Crystal & Space group & Theory & Magnetic moment [μB per atom] \\
\hline
CsYAu4 & P6/mmm & r2SCAN & 0.00 \\